{"formula": "bare GaN(10-10)", "case": "reaction NH3(g) → NH2* + H* (dissociative adsorption; NH2 goes to the Ga atom and H to the N atom) at two bonded surface atoms (bare Ga and bare N), surface supercell of 1.32 nm²", "xc": "r2SCAN+rVV10", "remark": "a state may be no true minimum", "d_N-Ga (new bond, final state) [Å]": 1.86, "d_H-N (new bond, final state) [Å]": 1.02}